Calculations on AlB2As3 (space group Imm2, orthorhombic) with PBEsol (remark: without LO-TO splitting) yield a highest Γ-point phonon frequency of 638 cm^-1.
With PBEsol, we obtain for AgInSe (space group Cmcm, orthorhombic) an average volume per atom of 24.1 Å³ per atom.